Simulation summary

tetragonal IrPt₄Ni₅ (space group P4/mmm) by DFT-PBEsol => magnetic moment 0.3 μ_B/atom
trigonal In₂GaNSb₂ (112̄0) (space group P3m1), 4.1 Å thick by r²SCAN+D3(BJ)+SOC => electron affinity (EA) 3.6 eV
hexagonal YAlCO (space group P6₃mc), substitutional As impurity at the C site, 1-in-8 replacement by r²SCAN+D3(BJ)-ATM => calculated maximum gap around the Fermi energy 1.232 eV, calculated E_gap (HOMO-LUMO) 0.000 eV
Ag₂AlF₅, (010)-oriented film, ca. 14 Å thick, in the ordered crystal's own setting, outermost F sites occupied by Br by hybrid DFT (HSE06) => calculated VBM–CBM gap 1.8 eV
hexagonal Zr₅ZnSb₃ (space group P6₃/mcm), substitutional Li impurity at the Zn site, 1-in-4 replacement by DFT (r2SCAN) => average DOS within approximately ±0.4 eV of the Fermi level 0.513 states/eV per atom
monoclinic Mn₂Ag₂AsS₆ (space group C2/m) by DFT-PBEsol (remark: not the ground state) => average DOS within approximately ±0.4 eV of the Fermi level 0.531 states/eV per atom, degree of spin polarisation around EF -55.79 %, largest single-site spin moment (m_max) 1.663 μB
monoclinic NbTeBr₃ (space group P2/c), neutral Br vacancy (site 1 of 3), 40 atoms/cell by PBEsol+DMFT => largest long-lived d-shell local moment in the paramagnetic state 0.850 μB, largest instantaneous d-shell moment m_inst 1.747 μB
ZrTiAu6 (space group C2/m), Na substituting for Zr, 1 in 4 by hybrid DFT (HSE06) => average DOS within approximately ±0.4 eV of the Fermi level 0.447 states/eV per atom
monoclinic Cu₅Si₂S₇ (space group C2), neutral S self-interstitial, supercell size: 28 atoms, reference: pure elements by DFT-PBEsol (remark: doubtful: it relaxed to a cell whose proportions differ from the given one's by over 8%) => formation energy 2.0 eV
tetragonal Sc₂ZrPd (space group P4/mmm) by DFT-PBEsol => bulk elastic modulus 92 GPa
Ta2W3S5Se5 (space group Cm), Te substituting for Se (site 1 of 5), 1 in 15 by r²SCAN+D3(BJ) => a 12.83 Å, lattice constant b 3.304 Å, c-axis length 14.94 Å, avg. dopant–NN distance (3 neighbors) 2.705 Å, relative variation of the volume per atom 1.046 %
tetragonal SrRhCoSi₂ (1 0 0) (space group I4̄m2), 8.0 Å thick by LDA (VWN) (remark: doubtful: it includes the strain energy of another functional's geometry) => γ_surf 1.7 J m-2
MoCr (space group Pm-3m), (110) surface, 6.3 Å film by hybrid DFT (HSE06) => calculated VBM–CBM gap 0.0 eV
orthorhombic Hf₂TiN₂O₃ (space group Amm2), neutral Hf vacancy (site 1 of 3), 48 atoms/cell by hybrid DFT (HSE06) => calculated E_gap (HOMO-LUMO) 1.990 eV
Ir₂Co, (110)-oriented film, ~9 Å thick ({100} of the parent cubic lattice) by WC => average DOS within approximately ±0.2 eV of the Fermi level 1.325 states/eV per atom, degree of spin polarisation around EF -14.80 %, largest single-site spin moment (m_max) 1.201 μB
orthorhombic SrMg₄Ga₂ (1 0 0) (space group Cmmm), 6.8 Å thick by DFT-PBEsol => calculated VBM–CBM gap 0.0 eV
HfZrCoSi2 (space group C2/m), neutral Co-on-Hf antisite, 30-atom cell, from the pure elements by hybrid DFT (HSE06) (remark: doubtful: it includes the strain energy of another functional's geometry) => formation energy 0.6 eV
hexagonal NaAgF₂ (space group P6₃/mmc), neutral antisite Na on the Ag sublattice, 32 atoms/cell by DFT (r2SCAN) => calculated maximum gap around the Fermi energy 1.945 eV, calculated E_gap (HOMO-LUMO) 1.945 eV
hexagonal Sc₂ZnAl₃ (101̄0) (space group P6₃/mmc), 4.6 Å thick by hybrid DFT (HSE06) => WF 3.7 eV
monoclinic PdNi₇Ge₂Si₆ (space group Pm), neutral Ge self-interstitial, 32 atoms/cell by DFT (r2SCAN) => maximum host-atom displacement Δr_max 2.144 Å
orthorhombic Ga₇AlSb₈ (space group Pmm2), neutral antisite Al on the Ga sublattice (site 2 of 5), supercell size: 32 atoms, reference: pure elements by PET-OMat-S (machine-learned potential) => formation energy 0.0 eV
rhombohedral Mg₃Au₂Ag₂ (space group R3̄m) by DFT-PBEsol => volume 17 Å³/atom
BaSi2 (space group C2/m), (010) surface, 8.3 Å film by DFT (r2SCAN) => WF 3.5 eV
rhombohedral Au₄In₂Sb (101̄1) (space group R3̄m), 9.3 Å thick by DFT (r2SCAN) (remark: doubtful: the cells may differ in a second way, such as a distortion that only some of them made, so their differences needn't come from the stated change) => average DOS within approximately ±0.2 eV of the Fermi level 0.364 states/eV per atom
monoclinic Fe₁₀SnPb (space group C2/m) by DFT-PBEsol => avg. distance from Sn to its 14 NNs 2.721 Å, avg. distance from Pb to its 14 NNs 2.737 Å
Pt₃AgCu₈, (001)-oriented film, ~13 Å thick ({111} of the parent cubic lattice) by DFT (r2SCAN) (remark: doubtful) => average DOS within approximately ±0.2 eV of the Fermi level 0.344 states/eV per atom
SnGe5Se3Te2S (space group Cm) by DFT-PBEsol => volume 24 Å³/atom
HfTiS2Se2 (space group C2/m), N substituting for S, 1 in 12 by DFT (r2SCAN) (remark: doubtful: it includes the strain energy of another functional's geometry) => energy of substitution 1.2 eV
rhombohedral Sc₄Pd₂AgIn (101̄0) (space group R3̄m), 4.1 Å thick by DFT (r2SCAN) => WF 3.3 eV
tetragonal V₂Co₂Au (space group P4/mbm), neutral antisite Co on the Au sublattice, supercell size: 30 atoms, reference: pure elements by DFT-PBEsol => formation energy 0.4 eV
monoclinic InGa₅AlSb₇ (space group Cm), neutral Ga vacancy (site 3 of 5), supercell size: 42 atoms, reference: pure elements by hybrid DFT (HSE06) (remark: doubtful: it includes the strain energy of another functional's geometry) => formation energy 2.9 eV
hexagonal TaW₃S₂Se₆ (space group P6̄m2) by r²SCAN+D3(BJ) => heat of formation -0.8 eV per atom